DFT results

| Compound | Functional | Remark | APB energy, Al-rich limit (μ_Al of elemental Al) [J m⁻²] |
|---|---|---|---|
| Lu-rich antiphase boundary on (1 0 0) with displacement vector 1/2[1 -1 0] in L12 Al3Lu | DFT (PBEsol) | not checked against measurements | 1.031 |